CoAl (space group P213) by MACE-MPA-0 (machine-learned potential) (remark: without LO-TO splitting) → highest Γ-point phonon frequency 360 cm⁻¹
rhombohedral FePd (space group R-3m, #166) by MEAM (force field) (remark: without LO-TO splitting) → highest Γ-point phonon frequency 172 cm⁻¹
cubic CdCuLaPd (space group F-43m, #216) by SevenNet-0 (machine-learned potential) (remark: without LO-TO splitting) → highest Γ-point phonon frequency 104 cm⁻¹
TaNb3Si3Ge (space group Pm) by PET-MAD-S 1.6 (machine-learned potential) (remark: without LO-TO splitting) → highest Γ-point phonon frequency 427 cm⁻¹
rhombohedral ordered Sc0.5In0.5N (space group R-3m, #166), +1.6% biaxial strain in the (0001) plane, other dimensions held by PBEsol (remark: without LO-TO splitting) → highest Γ-point phonon frequency 556 cm⁻¹
orthorhombic Sb4Ta3Zr3 (space group Amm2, #38) by PET-OMat-S (machine-learned potential) (remark: without LO-TO splitting) → highest Γ-point phonon frequency 221 cm⁻¹
Sr2CaMoO6 (space group Fm-3m) by PBEsol (remark: without LO-TO splitting) → highest Γ-point phonon frequency 845 cm⁻¹
L21 CuRh2Sn, +3.6% biaxial strain in the (001) plane by PBE (remark: without LO-TO splitting) → highest Γ-point phonon frequency 188 cm⁻¹